Calculated properties

According to r2SCAN+D3(BJ), hexagonal antimony selenide bromide (#186) has a bulk modulus K of 24 GPa.